RPBE on r2SCAN geometries predicts that Os in solid solution in Ta2N in P-31m, No. 162 (chemical-potential range limited by precipitation of the pure elements or by vacancies forming spontaneously, without other compounds as competing phases) (remark: the same calculation in r2SCAN missed its lab check) has an equilibrium activation energy of diffusion by Ta vacancies, from its most stable site (Ta-rich) of 4.88 eV and an equilibrium activation energy of diffusion by Ta vacancies, from its most stable site (N-rich) of 3.71 eV.
PBEsol on r2SCAN geometries predicts that Os in solid solution in TaN in P-6m2, No. 187 (chemical-potential range limited by precipitation of the pure elements or by vacancies forming spontaneously, without other compounds as competing phases) (remark: the same calculation in r2SCAN missed its lab check) has an equilibrium activation energy of diffusion by Ta vacancies, from its most stable site (Ta-rich) of 6.34 eV and an equilibrium activation energy of diffusion by Ta vacancies, from its most stable site (N-rich) of 3.68 eV.